DFT results

HISS gives a neutral vacant copper site (next to 8 Cu, 2 Pd and 2 Pt) in Cu₆PdPt (space group P4/mmm) (32-atom cell) a density of states N(E) averaged over approximately EF ± 0.4 eV of 0.220 states/eV per atom.
MVS gives mercury incorporated on the zinc sublattice (site 2 of 2) in Zn₂PdBa (space group R3m) (1 in 16) a density of states N(E) averaged over approximately EF ± 0.4 eV of 0.539 states/eV per atom.
LAK predicts that ordered TiMo₀.₅W₀.₅Ge₂Si₂ (space group C222) has a density of states N(E) averaged over approximately EF ± 0.4 eV of 0.316 states/eV per atom.
vdW-DF-C09 predicts that PdCuF6 (space group R-3) has a density of states N(E) averaged over approximately EF ± 0.4 eV of 0.381 states/eV per atom, an electron spin polarization in an energy window around EF of -75.73 % and a largest on-site spin moment of 0.652 Bohr magnetons.
HSE06 predicts that P substituting for Te (site 1 of 2) in Sn5Te6 (space group C2/m) (1 in 18) has a density of states N(E) averaged over approximately EF ± 0.4 eV of 0.431 states/eV per atom.
rev-vdW-DF2 predicts that a neutral vacant gold site (10-fold site) in Al₂Au₄ScCa (space group R3̄m) (32-atom cell) has a density of states N(E) averaged over approximately EF ± 0.4 eV of 0.426 states/eV per atom.
r²SCAN predicts that gallium incorporated on the zinc sublattice (next to 3 Pd) in Zn₂CuPdBa₄ (space group P6̄m2) (1 in 8) has a density of states N(E) averaged over approximately EF ± 0.4 eV of 0.848 states/eV per atom.
r²SCAN predicts that a neutral vacant yttrium site (site 1 of 2) in ordered YCuGe₀.₅Sn₀.₅ (space group P3m1) (24-atom cell) has a density of states N(E) averaged over approximately EF ± 0.4 eV of 0.352 states/eV per atom.